1. amorphous In-Ga-Zn oxide (In:Ga:Zn = 1:4:1), Ga atom (bonded to 4 O at 1.81 to 1.89 Å) (the 4th highest in coupling of 4 such), defect-free, quenched sample 3: HSE06 on r²SCAN geometries (remark: such values missed their lab check; a learned potential made the glass; the sign means little, as η is near 1) quadrupole coupling C_Q of ⁷¹Ga -17.3 MHz
2. Pt(111)/w-AlN(0001)/Pt(111) capacitor in short circuit, 8 cation planes thick, fcc Pt strained to fit the film, abrupt single-domain model, with 1 N added for each outermost cation at its top interface, polarized away from the top interface: LDA on r²SCAN+rVV10 geometries (remark: the same calculation in HSE06 missed its lab check; an electrode reconstructed) electron barrier (interface that the polarization points away from) 3.58 eV, electron barrier (interface that the polarization points toward) 3.09 eV, hole barrier (interface that the polarization points away from) 0.73 eV, hole barrier (interface that the polarization points toward) 1.22 eV